Simulation summary

The (001) surface plane of Ba₇In₃O₂ (I4/mmm) was studied in r²SCAN, where its workfunction equals 2.6 eV.

Within r²SCAN, the (112̄) surface plane of Ti₅NbC₄ (C2/m) is found to have a workfunction of 3.8 eV.

The (210) surface plane of Er₂Au (Pnma) was studied in r²SCAN, where its workfunction equals 3.5 eV.

Within r²SCAN, the (110) surface plane of CuHgTe₂ (I4̄2d) is found to have a workfunction of 5.3 eV.

The (130) surface of Ta4N5 (I4/m) was studied in r2SCAN+rVV10, where its workfunction equals 3.2 eV.

Within r²SCAN, the (010) surface plane of CuAsTe (Pnma) is found to have a workfunction of 5.0 eV.

Within r²SCAN, the (11-20) surface of Ta2W5 (R-3m) is found to have a workfunction of 4.8 eV.

The (111) surface plane of Zr₂Cu₂Al (Cmmm) was studied in r²SCAN, where its workfunction equals 3.9 eV.

The (101̄0) surface plane of Nb₂ReMn₃ (P6₃/mmc) was studied in r²SCAN, where its workfunction equals 4.0 eV.

Within r²SCAN, the (201) surface plane of YNiSn (Pnma) (NM calculation) is found to have a workfunction of 3.5 eV.

Within r²SCAN, the (211̄) surface plane of Li₃AgZn (P2₁/m) is found to have a workfunction of 3.6 eV.

The (123̄2) surface plane of LiTi₂Ir₃ (P3̄m1) was studied in r²SCAN, where its workfunction equals 4.0 eV.

The (213̄0) surface plane of SrNi₂Ir₃ (P6/mmm) (NM calculation) was studied in r²SCAN, where its workfunction equals 3.6 eV.

Within r²SCAN, the (331) surface plane of Sc₂PdAg (Fm3̄m) is found to have a workfunction of 3.4 eV.

Within r2SCAN+rVV10, the (01-12) surface of Sc3SbTe2 (R-3m) is found to have a workfunction of 3.9 eV.

Within r²SCAN, the (112̄2) surface plane of Lu₅Pb₃ (P6₃/mcm) is found to have a workfunction of 3.6 eV.

Within r²SCAN, the (100) surface plane of Ta₆S (C2/c) is found to have a workfunction of 3.8 eV.

The (012) surface plane of Sr₃Ag₂Ga₉ (Immm) was studied in r²SCAN, where its workfunction equals 3.5 eV.

The (10-1) surface of NbSe3 (P21/m) was studied in r2SCAN+rVV10, where its workfunction equals 4.8 eV.

Within r2SCAN+rVV10, the (210) surface of ThWGe2 (Pnma) is found to have a workfunction of 4.0 eV.

Within r²SCAN, the (310) surface plane of Fe₃Co₇ (C2/m) is found to have a workfunction of 4.5 eV.

The (213̄0) surface plane of W₂Al (P3̄m1) was studied in r²SCAN, where its workfunction equals 4.7 eV.

The (202̄1) surface plane of BaNi₂Al₉ (P6/mmm) (NM calculation) was studied in r²SCAN, where its workfunction equals 4.0 eV.

The (210) surface plane of HfZr₂O (Pnna) was studied in r²SCAN, where its workfunction equals 3.7 eV.

Experiment gives W2C (phase not stated) a work function of 4.58 eV (Richardson constant 190 A/cm2K2). Within r²SCAN, the (102) surface plane of orthorhombic W₂C is found to have a workfunction of 4.8 eV.

The (110) surface plane of Gd₃GaO (Pm3̄m) was studied in r2SCAN+rVV10, where its workfunction equals 2.9 eV.

The (112̄1) surface plane of LaIr₃Ge₂ (P6/mmm) was studied in r2SCAN+rVV10, where its workfunction equals 4.4 eV.

Within PBEsol, the (112̄0) surface plane of CaNi₄B (P6/mmm) (NM calculation) is found to have a workfunction of 4.0 eV.

Within PBEsol, the (112) surface of PbSe2 (I4/mcm) is found to have a workfunction of 4.4 eV.

Within r2SCAN+rVV10, the (110) surface plane of ErTl₇ (Fm3̄m) is found to have a workfunction of 3.8 eV.

The (01-1) surface of Pd13B2 (P-1) was studied in r²SCAN, where its workfunction equals 4.5 eV.

The (100) surface plane of Sc₄Ir₃Zn (I4/mmm) was studied in r²SCAN, where its workfunction equals 3.9 eV.